Computed values

* Ta7S12 (space group C2/m): r2SCAN+rVV10 E_form -1.2 eV per atom
* Ag2CuPTe4 (space group I-4): HSEsol E_form -0.1 eV per atom
* cubic mercury zinc selenide HgZn3Se4 (space group P-43m, No. 215): r2SCAN+rVV10 cell volume per atom 24 Å3/atom
* (130)-oriented orthorhombic zirconium gallium nitride Zr4GaN2 surface (space group Cmcm, No. 63): r2SCAN specific surface energy 1.7 J/m2
* (023)-oriented orthorhombic lanthanum bismuth sulfide La6BiS4 surface (space group Cmcm, No. 63): r2SCAN+rVV10 specific surface energy 1.0 J/m2
* defect chalcopyrite zinc gallium telluride (space group I-4, No. 82): HSE06 net magnetization 0.0 μB/atom
* tetragonal yttrium iron germanide YFe2Ge2 (space group I4/mmm, No. 139): r2SCAN net magnetization 1.1 μB/atom
* monoclinic HZO (HfZrO4) (space group P21/c, No. 14), species: F2: r2SCAN negative of the reaction energy for F2 uptake 4.50 eV per molecule, first-step F2 uptake by mass 22.8 %
* monoclinic Fe6Ga5 intermetallic (space group C2/m, No. 12), (31-1) face: r2SCAN specific surface energy 1.7 J/m2
* orthorhombic perovskite cadmium metastannate: r2SCAN cell volume per atom 12 Å3/atom
* rhombohedral barium yttrium oxide Ba3Y4O9 (space group R-3, No. 148): r2SCAN+rVV10 shear modulus G 52 GPa, Young's modulus E 135 GPa
* orthorhombic TiV3 intermetallic (space group Cmmm, No. 65): r2SCAN E_form 0.1 eV per atom
* rhombohedral CuGeAsSe (space group R3m, No. 160): r2SCAN E_form -0.2 eV per atom
* antiperovskite Nd3PbN (space group Pm-3m, No. 221): r2SCAN crystal density 8.57 g/cm^3, energy above the convex hull of competing phases -13 meV atom⁻¹, density of states at the Fermi level 0.59 per eV per atom
* La2Ga3Sn3 (space group Pmmm): r2SCAN cell volume per atom 25 Å3/atom
* triclinic lanthanum copper zinc oxide La7Cu16ZnO32 (space group P1, No. 1): HSE06 cell volume per atom 12 Å3/atom
* monoclinic lanthanum chromium oxide La2CrO6 (space group C2/c, No. 15): derived from a search for surface states (r2SCAN) (remark: may differ on a face or cut of like energy) semilocal Eg(surface)/Eg(bulk) 81 %
* (301)-oriented perovskite terbium manganite surface: r2SCAN (remark: may be polar) specific surface energy 1.3 J/m2
* monoclinic Zr8C4N3 (space group C2/m, No. 12): r2SCAN net magnetization 0.0 μB/atom
* (111)-oriented tetragonal titanium copper antimonide Ti2CuSb3 surface (space group P-4m2, No. 115): PBEsol specific surface energy 1.1 J/m2
* hexagonal ThAg2 intermetallic (space group P6/mmm, No. 191): r2SCAN theoretical energy band gap 0.0 eV
* SrPbO3 (space group P-1): r2SCAN net magnetization 0.0 μB/atom
* monoclinic bismuth aluminum sulfide Bi3AlS6 (space group P21/m, No. 11): r2SCAN+rVV10 theoretical energy band gap 1.7 eV
* CuBS2 (space group I-42d): a search for surface states (r2SCAN) theoretical extension of empty surface states into the gap from the conduction band edge 0.36 eV, theoretical band gap narrowing due to occupied surface states 0.00 eV, theoretical portion of the bandgap spanned by surface states 0.36 eV